{"formula": "rhombohedral Cu4GaP10", "sg": "R3m", "case": "Li substituting for Cu (Li(Cu)) (6-fold site), 1 in 8", "xc": "r2SCAN+rVV10", "density of states within about 0.4 eV of the Fermi level [states/eV per atom]": 0.346}